Compound	Symmetry	Theory	Remark	Result
Sr<sub>4</sub>(CN<sub>2</sub>)N<sub>2</sub>	Pnma	r2SCAN with spin–orbit coupling	The undoped crystal's own electrons and holes change the coefficient by 10 μV/K or more up to 10¹⁸ per cm³ at 900 K, and the second set's often at heavier doping and lower temperature too. Those values hang on the gap, and on giving electrons and holes the same relaxation time. r2SCAN usually makes a gap too narrow. HSE06 gives these bands a gap of 2.14 eV; The holes are so heavy that they may hop rather than move in bands, which the calculation assumes	undoped conductivity over relaxation time (a, 900 K) 0.00088 ×10¹⁸ per Ω m s; undoped conductivity over relaxation time (b, 900 K) 0.0013 ×10¹⁸ per Ω m s; undoped conductivity over relaxation time (c, 900 K) 0.00085 ×10¹⁸ per Ω m s
Ba2SrZr2O7	I4/mmm	r2SCAN	has imaginary modes	most imaginary phonon frequency -111 cm-1; highest phonon frequency 818 cm-1; highest longitudinal phonon frequency at gamma 763 cm-1
CuZn<sub>2</sub>GaTe<sub>4</sub>	I-42m	r2SCAN and r2SCAN+rVV10	-	electronic permittivity 9.40; ionic permittivity 2.13; refractive index 3.07; birefringence 0.027; reflectance below the gap 0.258; electronic polarisability 38.7 Å³ per formula unit
Ca<sub>3</sub>Al<sub>3</sub>SbSi<sub>2</sub>O<sub>14</sub>	P321	r2SCAN	-	static dielectric constant 14.1